DFT results

Compound & Symmetry & Functional & Result \\
\hline
Ba2RhPd & Pmma & DFT-r2SCAN & rigidity modulus 13 GPa; Young's modulus 35 GPa \\
InCd3LiS5 & Pm, no. 6 & r2SCAN+rVV10 & calculated density 4.30 g/cm³; energy relative to competing phases 83 meV atom⁻¹; cohesion energy 3.20 eV per atom \\
Y2SiAs4F30 & C2/m, no. 12 & DFT-r2SCAN & E_f -2.87 eV per atom \\
Al39AsP40 & Cm, no. 8 & DFT-r2SCAN & bulk modulus B0 88 GPa \\